Simulation summary

| Formula | System | Theory | Remark | Result |
|---|---|---|---|---|
| gaseous Ni(CO)2(SMe2) | name: dicarbonyl(dimethyl sulfide)nickel | G0W0@ωB97X-D3(BJ)//ωB97X-D3(BJ) | not checked against measurements | binding energy of occupied level 19 (counted from the highest, with levels of like energy grouped) 23.4 eV; binding energy of occupied level 20 (counted from the highest, with levels of like energy grouped) 25.7 eV; binding energy of occupied level 21 (counted from the highest, with levels of like energy grouped) 34.1 eV |
| gaseous Co(allyl)(CO)3 | name: (allyl)tricarbonylcobalt | G0W0@ωB97X-D3(BJ)//ωB97X-D3(BJ) | not checked against measurements | binding energy of occupied level 19 (counted from the highest, with levels of like energy grouped) 25.5 eV; binding energy of occupied level 20 (counted from the highest, with levels of like energy grouped) 34.7 eV |
| gaseous Y(MeCp)2 | name: bis(methylcyclopentadienyl)yttrium | G0W0@ωB97X-D3(BJ)//ωB97X-D3(BJ) | not checked against measurements | binding energy of occupied level 19 (counted from the highest, with levels of like energy grouped) 31.3 eV |